Calculated properties

We ran SevenNet-l3i5 (machine-learned potential) on Ni3PdFeCu3 (space group P4mm) and found that its lowest ω_opt(Γ) (< 0 if imaginary) is 71.20 cm⁻¹.

We ran MACE-MPA-0 (machine-learned potential) on Cd2MgSSe2 (space group Imm2) and found that its lowest ω_opt(Γ) (< 0 if imaginary) is 40.11 cm⁻¹.

When CdSn5Se6 (space group C2/m) is calculated with MACE-MPA-0 (machine-learned potential), the lowest ω_opt(Γ) (< 0 if imaginary) is 43.55 cm⁻¹.

When TiMo8 (space group I4/mmm) is calculated with DFT-PBEsol, the lowest ω_opt(Γ) (< 0 if imaginary) is 149.3 cm⁻¹.

When NiPdTa2Si4 (space group Pm) is calculated with PET-OMat-S (machine-learned potential), the lowest ω_opt(Γ) (< 0 if imaginary) is 54.32 cm⁻¹.

We ran DFT-PBEsol on TaZrK2N6 (space group Fm-3m) and found that its lowest ω_opt(Γ) (< 0 if imaginary) is 144.7 cm⁻¹.

When MgTi2B6 (space group P6/mmm) is calculated with PET-MAD-S 1.6 (machine-learned potential), the lowest ω_opt(Γ) (< 0 if imaginary) is 310.8 cm⁻¹.

We ran DFT-PBEsol on NbTiHfGe (space group P4mm) and found that its lowest ω_opt(Γ) (< 0 if imaginary) is 138.1 cm⁻¹.

When Ta2Mo3 (space group I4/mmm) is calculated with DFT-HSE06, the lowest ω_opt(Γ) (< 0 if imaginary) is 84.53 cm⁻¹.

When Pd8Ta (space group I4/mmm) is calculated with PET-OMat-S (machine-learned potential), the lowest ω_opt(Γ) (< 0 if imaginary) is 103.8 cm⁻¹.

When Al3P2As (space group P3m1) is calculated with PET-MAD-S 1.6 (machine-learned potential), the lowest ω_opt(Γ) (< 0 if imaginary) is 80.16 cm⁻¹.

We ran vdW-DF-C09 on MgIrNiGa (space group F-43m) and found that its lowest ω_opt(Γ) (< 0 if imaginary) is 164.2 cm⁻¹.

We ran DFT-PBEsol on AlInS3 (space group R3c) (+2% (0001) biaxial strain, out-of-plane dimension fixed) and found that its lowest ω_opt(Γ) (< 0 if imaginary) is 83.96 cm⁻¹, its mean high-frequency relative permittivity is 8.496 and its orientationally averaged refractive index in the long-wavelength limit is 2.915.

When MgPd5Ga2 (space group I4/mmm) is calculated with PET-MAD-S 1.6 (machine-learned potential), the lowest ω_opt(Γ) (< 0 if imaginary) is 95.31 cm⁻¹.

We ran PET-OMat-S (machine-learned potential) on Fe2CaSrO4 (space group I4/mmm) and found that its lowest ω_opt(Γ) (< 0 if imaginary) is -147.8 cm⁻¹.

We ran PET-OMAD-S (machine-learned potential) on Mg3AsCl3 (space group Pm) and found that its lowest ω_opt(Γ) (< 0 if imaginary) is 52.44 cm⁻¹.